Calculated properties

LuNiP (I4_1md, tetragonal) by r²SCAN -> spectral width of the hyperbolic region 0.00 eV, chroma in the L*a*b* color space 16, CIELAB lightness 74, a* 0.00, CIELAB yellow-blue coordinate b* 16, minimum principal-axis plasma energy ħω_p,min 3.43 eV
graphite (C) (P63/mmc) by r²SCAN+rVV10 -> spectral width of the hyperbolic region 0.00 eV, chroma in the L*a*b* color space 1, CIELAB lightness 56, a* 1, CIELAB yellow-blue coordinate b* 1, solar absorptivity of a planar surface 72 %
Cr3Si-type Nb3Pt by r²SCAN -> spectral width of the hyperbolic region 0.00 eV, chroma in the L*a*b* color space 3, CIELAB lightness 85, a* -3, CIELAB yellow-blue coordinate b* -1, minimum principal-axis plasma energy ħω_p,min 2.81 eV
PtZnAs (F-43m, cubic) by r²SCAN -> spectral width of the hyperbolic region 0.00 eV, chroma in the L*a*b* color space 4, CIELAB lightness 72, a* 4, CIELAB yellow-blue coordinate b* 1, minimum principal-axis plasma energy ħω_p,min 6.25 eV